With DFT (LDA), we obtain for Al2Cd2S2Se3 (P-3m1, #164) (lattice parameters set to Mg2Al2S2Se3 values) a theoretical direct band gap of 0.771 eV.